Calculated properties

Pb_Zn in ZnO (zinc monoxide) (charge +1, spin 1/2, about C3v symmetry, nucleus: Pb with 4 O at 2.17 to 2.19 Å, part of the defect and with the most spin) was studied in HSE06 hybrid DFT (remark: the isotropic part lacks core polarization), where its ²⁰⁷Pb hyperfine tensor eigenvalue smallest in absolute value equals 26652 MHz, its ²⁰⁷Pb hyperfine tensor eigenvalue intermediate in absolute value equals 26652 MHz and its principal ²⁰⁷Pb hyperfine coupling constant of largest magnitude equals 26660 MHz.